{"formula": "gaseous CI3⁺", "case": "singlet, cation of: triiodomethyl radical", "xc": "ωB97X-D3(BJ)", "ZPE [eV]": 0.153}
{"formula": "gas-phase reaction MoO2(tBu-amd)2 → MoO(tBu-amd)2 + O", "case": "tBu-amd: N,N'-di-tert-butylacetamidinato", "xc": "r2SCAN-D4//PBE0-D3(BJ)", "remark": "not checked against measurements; the functionals disagree widely", "enthalpy of bond dissociation at 298 K [kJ/mol]": 555.0}
{"formula": "monoclinic BaCuN", "sg": "C2/c, monoclinic", "case": "r2SCAN structure, axes b < c < a", "xc": "r2SCAN+SOC + Boltzmann transport with a constant relaxation time", "remark": "the same calculation in r2SCAN missed its lab check on Hall coefficients for a constant mean free path; its Fermi surface is small, so slight doping could change this greatly; it has a gap, or nearly one, in some functional, so may be no metal; so anisotropic that a polycrystal's value can lie far from the mean", "orientation-averaged normal Hall coefficient at 295 K (low field, negative for n-type conduction) [×10⁻¹⁰ m³/C]": -2050}
{"formula": "splitting of surface-bound HCl into chlorine and hydrogen adatoms on the (111) face of iridium precovered with 5.8 oxygen atoms per square nanometer", "case": "1.03 nm² cell", "xc": "harmonic transition-state theory on RPBE//rev-vdW-DF2", "remark": "an adsorbed state may be short-lived", "log10(k1/s⁻¹), forward step, T = 200 °C": 11.3, "log10(k1/s⁻¹), forward step, T = 300 °C": 11.5, "log10(k1/s⁻¹), forward step, T = 400 °C": 11.6}
{"formula": "free pair of neutral phosphorus and titanium atoms", "case": "lowest electronic state found, head-on collision, by centre-of-mass energy", "xc": "scalar-relativistic r2SCAN", "remark": "not checked against measurements; r2SCAN's free Ti atom has a configuration that isn't the lowest in CCSD(T)", "minimum internuclear distance at a collision energy of 1 eV [Å]": 1.642, "minimum internuclear distance at a collision energy of 3 eV [Å]": 1.569, "minimum internuclear distance at a collision energy of 10 eV [Å]": 1.401, "minimum internuclear distance at a collision energy of 30 eV [Å]": 1.179, "minimum internuclear distance at a collision energy of 100 eV [Å]": 0.926}
{"formula": "the reaction Al(CH3CH(CH2)CH3)3* + TiI4* → Al(CH3CH(CH2)CH3)3I* + TiI3* on Al-terminated Al3Ti(110)", "xc": "optB88-vdW//rev-vdW-DF2", "remark": "the same calculation in rev-vdW-DF2 missed its lab check", "ΔE‡ from the separately adsorbed reactants [eV]": 0.09}
{"formula": "amorphous multicomponent oxide with In, Ga and Zn cations in a mole ratio of 1:3:2", "case": "O atom (bonded to 1 In, 1 Ga and 1 Zn; 3.29 Å from the defect) at an O vacancy holding one H (charge +1; as H on metal; the missing O was bonded to 1 In and 2 Ga; nearest metals Ga at 1.9 Å, Ga at 1.9 Å, In at 2.7 Å, Zn at 3.4 Å and In at 3.5 Å)", "xc": "r2SCAN meta-GGA", "remark": "such values missed their lab check; a learned potential made the glass", "¹⁷O QCC (C_Q) [MHz]": -3.00, "quadrupolar asymmetry": 0.24}
{"formula": "the gas-phase dissociative ionization e⁻ + SO2Cl → SOCl⁺ + O + 2 e⁻", "xc": "ωB97M-V//ωB97X-D3(BJ)", "remark": "not checked against measurements", "thermochemical onset at 0 K [eV]": 13.06}
{"formula": "Cu₂O(100) with 5.6 bridging OH/nm² (model of native copper oxide)", "case": "reaction O-H* + Ru(EtCp)2 → O-Ru(EtCp)* + EtCpH (Ru(EtCp)2 = bis(ethylcyclopentadienyl)ruthenium), 1.43 nm² cell, gas at 10 Pa", "xc": "transition-state theory on r2SCAN+rVV10", "remark": "this method missed its lab check on sticking probabilities; with estimated vibrations", "log10 of the attempt frequency for reaction from the adsorbed state in s⁻¹ at 250 °C": 13.5, "log10 of the first-order rate constant for reaction of the adsorbed species, in s⁻¹, at 250 °C": -5.9}
{"formula": "amorphous multicomponent oxide with In, Ga and Zn cations in a mole ratio of 3:2:1", "case": "O atom (bonded to 3 In and 1 Ga; 3.90 Å from the defect) at an O vacancy holding two H (charge +2; as one H on metal and a hydroxyl; the missing O was bonded to 2 In, 1 Ga and 1 Zn; nearest metals Ga at 1.9 Å, Zn at 2.4 Å, In at 2.7 Å, In at 3.0 Å and In at 3.7 Å)", "xc": "r2SCAN meta-GGA", "remark": "such values missed their lab check; a learned potential made the glass", "¹⁷O QCC (C_Q) [MHz]": 3.19, "quadrupolar asymmetry": 0.53}
{"formula": "a 4-layer stack of BN in Ab Ca Ac Cb stacking", "case": "sites lettered from the bottom, anions in capitals", "xc": "r2SCAN+rVV10", "remark": "not checked against measurements", "contribution of layer 1 from the bottom to the conduction band minimum [%]": 14, "contribution of layer 2 from the bottom to the conduction band minimum [%]": 36, "contribution of layer 3 from the bottom to the conduction band minimum [%]": 36, "contribution of layer 4 from the bottom to the conduction band minimum [%]": 14}
{"formula": "Mo_3 on clean tetragonal W₂N(001) (β-Mo₂N structure)", "case": "lowest form found, unreacted with the surface", "xc": "RPBE", "remark": "the same calculation in r2SCAN+rVV10 missed its lab check; rests on an intact structure that is metastable against reacting with the surface; the surface is metastable, as it has a lower form", "per-atom dissociation energy of the supported cluster into isolated adatoms [eV]": 0.46, "energy required to detach a single atom from the cluster onto the bare surface as an isolated adatom [eV]": 0.93, "E/atom above the bulk metal [eV]": 1.37, "average energy per atom needed to remove all atoms of the cluster from the surface to vacuum as free atoms [eV]": 4.28}
{"formula": "a single Ru adatom on Cu(100) with Pd in a quarter of its top layer", "xc": "transition-state theory on PBEsol with r2SCAN+rVV10's prefactor", "remark": "not checked against measurements; the added element's arrangement is assumed; the prefactor is assumed, and may be tenfold off", "adatom-surface atom exchange rate per path at 25 °C [s⁻¹]": 83, "adatom-surface atom exchange rate per path at 100 °C [s⁻¹]": 12000, "adatom-surface atom exchange rate per path at 250 °C [s⁻¹]": 3.4e+06, "adatom-surface atom exchange rate per path at 400 °C [s⁻¹]": 7.9e+07}
{"formula": "fragmentation of gaseous Nb(SH)₂ into Nb(SH) and SH⁻ upon electron capture", "xc": "ωB97M-V//ωB97X-D3(BJ)", "remark": "not checked against measurements", "thermochemical onset at 0 K [eV]": 1.43}
{"formula": "In₂O₃(111) (bixbyite phase, hydroxylated, 3.4 μ-OH/nm²) + 3.4 adsorbed HCl/nm²", "case": "removal of one surface atom as H2O(g), 1.78 nm² cell", "xc": "RPBE//r2SCAN+rVV10", "remark": "not checked against measurements; a rebuilt layer, which a real surface needn't reach; an upper bound", "energy of removal at the most favourable site found, using surface ligands where any are needed [eV]": 0.31}
{"formula": "amorphous multicomponent oxide with In, Ga and Zn cations in a mole ratio of 1:1:2", "case": "Zn atom (bonded to 3 O; to 4 O without the defect; 1.76 Å from the defect) at an O vacancy (charge 0; the missing O was bonded to 1 In and 3 Zn; nearest metals In at 1.6 Å, Zn at 1.8 Å, Zn at 2.3 Å, Zn at 2.4 Å and Ga at 3.6 Å)", "xc": "LAK on r2SCAN geometries", "remark": "such values missed their lab check; a learned potential made the glass", "⁶⁷Zn quadrupolar coupling constant C_Q [MHz]": 32.7}